First-principles data

r2SCAN predicts that trigonal magnesium zinc antimonide Mg2ZnSb2 [#156] has a formation energy of -0.34 eV/atom.
r2SCAN gives tetragonal yttrium bismuth oxide Y2BiO2 [#139] a formation energy of -2.94 eV/atom.
optB86b-vdW predicts that monoclinic PoSe3 [#11] has a formation energy of 0.08 eV/atom.
r2SCAN predicts that C11b FeAl2 has a formation energy of -0.26 eV/atom. Experimentally, FeAl2 (P-1) has a formation enthalpy of -0.273 eV/atom (298 K).
r2SCAN+rVV10 predicts that rhombohedral Bi2Sb2Te [#166] has a formation energy of 0.00 eV/atom.
r2SCANh predicts that orthorhombic BaAu2SiS4 [#20] has a formation energy of -1.03 eV/atom.
PBEsol predicts that tetragonal hafnium rhodium nitride Hf4RhN2 [#139] has a formation energy of -1.32 eV/atom.
r2SCAN gives hexagonal PbLa3TbSi3O13 [#173] a formation energy of -3.35 eV/atom.